NiGaF5 (space group Immm) | r²SCANh | magnetic moment 0.29 μB/atom
MnFe3PtCo (space group Pmm2), on the lattice of MnFe3PtPd | HSE06 | magnetic moment 2.56 μB/atom
Co3FeNi4 (space group Cm) | HSE06 | magnetic moment 1.51 μB/atom
Zr2VAl3 (space group R-3m), antiferromagnetic order between adjacent (0001) planes | LDA | magnetic moment 0.00 μB/atom